First-principles data

1. NaLiGeTeO6 (space group R3, No. 146), +2% biaxial strain in the (0001) plane: DFT-HSE06 me* 0.46 mₑ